DFT results

With PBEsol, we obtain for Ru₄Co₅Ir₃ (space group C2) an E_form of 0.05 eV per atom.
Calculations on W₂IrRh (space group P4/mmm) with r2SCAN yield an a-axis length of 2.748 Å, a lattice constant c of 7.819 Å, a crystallographic density Dx of 18.64 g/cc, a mean nearest-neighbour distance of 2.748 Å and a minimum atomic pair distance r_min of 2.748 Å.
With HSE06, we obtain for a Li substitutional on Mg (LiMg) (site 1 of 2) in Ba₅SrMg₄ (space group P4/mmm) (on 1 of 16 sublattice sites) an average DOS within approximately ±0.4 eV of the Fermi level of 0.892 states/eV per atom.
With HSEsol+SOC, we obtain for the (100) surface of BaRuP (space group P4/nmm) (4.0 Å film) (remark: doubtful) an average DOS within approximately ±0.2 eV of the Fermi level of 0.773 states/eV per atom.
Calculations on Cd₅SSe₄(1 0 0) (space group Immm) (thickness t = 5.9 Å) with LDA (remark: doubtful) yield a work function φ of 5.21 eV.
Calculations on La2NiGa10 (space group I4/mmm) with PET-OMat-S (machine-learned potential) yield a volume of 19.6 A^3/atom.
With SCAN+rVV10, we obtain for a neutral K vacancy (VK) (site 1 of 2) in KFeSSe (space group P2) (48-atom supercell) (remark: doubtful) a net μ_spin per cell of 0.085 μB and a highest spin moment of any atom of 3.342 μB.
With PBEsol, we obtain for Ba2Mg4Sn3Sb (space group P-4m2) an average DOS within approximately ±0.4 eV of the Fermi level of 0.228 states/eV per atom.
Calculations on a C substitutional on N (CN) (site 2 of 2) in Ti₄N₃ (space group I4/mmm) (x_C = 16.7%) with MS-B86bl yield an average DOS within approximately ±0.4 eV of the Fermi level of 0.538 states/eV per atom.
With PBEsol, we obtain for Pt2GeSn (space group Pmmn) an average DOS within approximately ±0.2 eV of the Fermi level of 0.364 states/eV per atom.
Calculations on a Zr substitutional on Al (ZrAl) in WAlO₄ (space group C2/m) (on 1 of 6 sublattice sites) with HSE06 (remark: doubtful: it includes the strain energy of another functional's geometry) yield a ΔE_sub of 0.48 eV.
With MACE-MPA-0 (machine-learned potential), we obtain for CaAu2GaAl (space group P4/nmm) (remark: without LO-TO splitting) an ω_max(Γ) of 264 cm^-1.
With GW (G0W0@r2SCAN), we obtain for a (001)-oriented slab of Sr₂SbBr (slab thickness ca. 10 Å, Miller indices {100} referred to the underlying cubic lattice) a calculated minimum direct band gap of 2.572 eV.
With rev-vdW-DF2, we obtain for a two-dimensional crystal of Li₂HfBr₆ (space group P3̄1m) (1L) an E_form of -1.70 eV per atom.
Calculations on a neutral Bi vacancy in LaBiO3 (space group R-3) (30-atom cell, from the pure elements) with PET-OMat-S (machine-learned potential) yield a defect formation energy of 4.02 eV.
With PET-OMat-S (machine-learned potential), we obtain for In substituting for Ga in HfTaGaC (space group P-3m1) (1 in 8) a ΔE_sub of 0.57 eV.